We ran LDA on Sc2SbAsO6 in R3m (+0.8% biaxial strain in the (10-10) plane) and found that its strain energy is 0.750 meV atom⁻¹ and its average in-plane stress (σxx + σyy)/2 (tensile > 0) is 1.091 GPa.
When Rb2AgRhH6 in P-3m1 (-3% biaxial strain in the (0001) plane) is calculated with optB88-vdW, the strain energy is 4.796 meV atom⁻¹ and the average in-plane stress (σxx + σyy)/2 (tensile > 0) is -1.698 GPa.
When InGa₃Te₂Se₂ in #160 (+0.5% biaxial strain parallel to (0001)) is calculated with PET-OMat-S+D3(BJ) (machine-learned potential), the strain energy is 0.343 meV atom⁻¹ and the average in-plane stress (σxx + σyy)/2 (tensile > 0) is 0.385 GPa.
When silver aluminium sulfide in #156 (+3% biaxial strain parallel to (0001), zero out-of-plane strain) is calculated with WC, the strain energy is 17.52 meV atom⁻¹ and the average in-plane stress (σxx + σyy)/2 (tensile > 0) is 4.907 GPa.
We ran r2SCAN on Mg₂Pb₃S₅ in #166 (uniaxial strain ε = -1% along [11̄00]) and found that its strain energy is 0.507 meV atom⁻¹ and its σ_uniaxial (tensile > 0) is -0.712 GPa.
We ran r2SCAN+rVV10 on Cs₂CoS₂F in #164 (uniaxial strain ε = +0.75% along [0001]) and found that its strain energy is 0.354 meV atom⁻¹ and its σ_uniaxial (tensile > 0) is 0.711 GPa.
When hexagonal zinc telluride in #186 (shear strain of +5.4% between the [11̄00] and [112̄0] directions) is calculated with r2SCAN, the strain energy is 6.400 meV atom⁻¹ and the shearing stress is 1.325 GPa.
We ran PET-OMAD-S (machine-learned potential) on CuAu-ordered GaAlN₂ (shear strain of +3.38% between the [100] and [001] directions) and found that its strain energy is 5.780 meV atom⁻¹ and its shearing stress is 5.004 GPa.
We ran PBEsol on Sr₂MgSb₂ in #36 (uniaxial strain ε = -0.8% along [001]) and found that its strain energy is 0.144 meV atom⁻¹ and its σ_uniaxial (tensile > 0) is -0.175 GPa.
We ran r2SCAN on AlBNP in Pmc21 (+1.5% biaxial strain in the (100) plane) and found that its strain energy is 5.907 meV atom⁻¹ and its average in-plane stress (σxx + σyy)/2 (tensile > 0) is 5.524 GPa.
When MgAg₂SnTe₄ in #82 (+2.4% [100] uniaxial strain, lateral dimensions fixed) is calculated with PBEsol, the strain energy is 3.040 meV atom⁻¹ and the σ_uniaxial (tensile > 0) is 1.230 GPa.
When wurtzite zinc selenide (-4.5% biaxial strain parallel to (101̄0), zero out-of-plane strain) is calculated with WC, the strain energy is 47.48 meV atom⁻¹ and the average in-plane stress (σxx + σyy)/2 (tensile > 0) is -7.994 GPa.
When BeCdSeTe in #25 (+1% biaxial strain parallel to (100)) is calculated with PET-MAD-S 1.6 (machine-learned potential), the strain energy is 1.691 meV atom⁻¹ and the average in-plane stress (σxx + σyy)/2 (tensile > 0) is 1.075 GPa.
When Li₂Zn₂AsP in #8 (+2.4% [100] uniaxial strain, lateral dimensions fixed) is calculated with r2SCAN, the strain energy is 3.219 meV atom⁻¹ and the σ_uniaxial (tensile > 0) is 2.655 GPa.
We ran MS1 on Mg₆TiO₈ in #225 (uniaxial strain ε = +0.75% along [001]) and found that its strain energy is 0.307 meV atom⁻¹ and its σ_uniaxial (tensile > 0) is 1.465 GPa.
We ran LDA on wurtzite magnesium telluride (+1.5% biaxial strain parallel to (0001)) and found that its strain energy is 2.850 meV atom⁻¹ and its average in-plane stress (σxx + σyy)/2 (tensile > 0) is 0.915 GPa.